[optB88-vdW//rev-vdW-DF2] cyclo[CH(O)CHCHCHCHCH](ads) on Ir(211) (remark: the same calculation in rev-vdW-DF2 missed its lab check): formation energy relative to H₂O(g), CH₄(g) and H₂(g) = 4.66 eV